Simulation summary

Within PBEsol, Ga$_{4}$NiCo$_{3}$Pt$_{4}$ (space group P$\bar{1}$, triclinic) is found to have a density of states within about 0.4 eV of the Fermi level of 0.815 states/eV per atom, a spin polarisation near the Fermi level of -49.45 %, a highest zone-centre vibration of the computed cell of 243.9 cm⁻¹, a largest spin moment on one atom of 1.289 μB and an energy of mixing from PtNiGa and PtCoGa in the C2/m structure of 1.253 meV/atom.
Within HSE06, a neutral B interstitial in HfTiN2 (space group R3m) (28-atom cell, from the pure elements) (remark: doubtful: it includes the strain energy of another functional's geometry) is found to have a formation energy of 1.53 eV.
Within SCAN, silicon substituting for aluminum (Si$_\text{Al}$) in AlAuTi (space group I4mm, tetragonal) (1 in 9) (remark: doubtful: it includes the strain energy of another functional's geometry) is found to have a substitution energy of 0.56 eV.
Cadmium substituting for indium (Cd$_\text{In}$) in damiaoite (In$_{2}$Pt) (1 in 16) was studied in LDA, where its density of states within about 0.4 eV of the Fermi level equals 0.412 states/eV per atom.